Task: estimate the WC result for Al2Ga2NPAs2 (C2) (remark: doubtful: it includes the strain energy of another functional's geometry).
Answer: energy of mixing from Ga4NPAs2 and Al4NPAs2 in the I-42m structure -0.084 meV/atom